Calculated properties

- thermal ALD of W on W(110) from WCl5, then B2H6, doses: 10 Pa for 2 s then 100 Pa for 10 s, with 5 s purges: a mean-field microkinetic model on RPBE//rev-vdW-DF2 (worse than guessing on published processes) (remark: this model missed its lab check; self-limited growth) net areal density of W atoms added per cycle at 300 °C 3.3 atoms/nm², net areal density of W atoms added per cycle at 400 °C 10 atoms/nm²
- aqueous cleavage of the Si-N bond of Si(SiH3)3-NHSiH3 (a cluster model of silicon-rich nitride) by water, alt. to lowest path found, direct mechanism with no adduct intermediate, pure H₂O, 3 additional explicit H₂O: r²SCAN-D4/SMD//B3LYP-D4 (remark: this method missed its lab check; ωB97M-V's Si-N barriers are far below those from measured etch rates) largest free energy barrier at 25 °C measured from the reactants or any preceding minimum 87.6 kJ/mol
- bare NiSi(010), in the setting Pnma, whose b is the shortest axis, C atom (bonded to 3 H and C; one of 3 alike) of intact adsorbed tBuOH, coverage 0.89 per nm²: r²SCAN ΔSCF on r²SCAN+rVV10 geometries (remark: not checked against measurements; the thin slab distorts; the surface is metastable, as it has a lower form) initial-state part of the C 1s shift (relative to C bonded to 3 H and C in gaseous tBuOH, after adding the adsorbate-free surface's work function) 1.51 eV
- amorphous ternary oxide containing gallium and zinc in a mole ratio of 1 to 1, 36 Zn atoms, melt-quench model no. 3, without defects: DFT-r2SCAN (remark: such values missed their lab check; a learned potential made the glass) absolute zinc-67 quadrupolar coupling C_Q averaged over all zinc atoms 23.1 MHz, average magnitude of C_Q(⁶⁷Zn) for the 31 Zn atoms bonded to 4 O 22.3 MHz, average magnitude of C_Q(⁶⁷Zn) for the 3 Zn atoms bonded to 5 O 12.3 MHz